aluminum oxybromide (Pmmn) | r2SCAN+rVV10+SOC | orientationally averaged effective hole mass (harmonic average) 1.090 mₑ